Crystal; Symmetry; System; Functional; Remark; p-projected spin magnetization within the atom's PAW sphere [electrons]
monoclinic ZrO2; P21/c; Pb on Zr's site, charge +1, spin 1/2, about C1 symmetry, nucleus: O with 3 Zr at 2.06 to 2.14 Å, 4.94 Å from the atom with the most spin; DFT-HSE06; -; 0.019
ferroelectric orthorhombic HfO₂; -; (C_O–F_O) defect complex, charge +2, spin 1/2, on the O site with 3 Hf at a mean 2.10 Å and the O site with 3 Hf at a mean 2.10 Å, about C1 symmetry, nucleus: O with 4 Hf at 2.12 to 2.23 Å, 4.61 Å from the atom with the most spin; DFT-HSE06; the electron may be partly the host's own; 0.007
beta-Ga₂O₃; #12; (Hf_Ga–V_Ga) defect complex, charge 0, spin 1, on the Ga site with 4 O at a mean 1.84 Å and the Ga site with 4 O at a mean 1.84 Å, about C2h symmetry, nucleus: O with 2 Ga at 1.98 to 1.99 Å, with the most spin, mean of 2 alike; DFT-HSE06; -; 0.736
α-Al₂O₃; #167; (Ge_Al–Si_Al) defect complex, charge +1, spin 1/2, about C1 symmetry, nucleus: O with 3 Al at 1.85 to 1.98 Å and 1 Ge at 1.95 Å, 1.95 Å from the atom with the most spin; DFT-HSE06; this charge is never the stable one; 0.100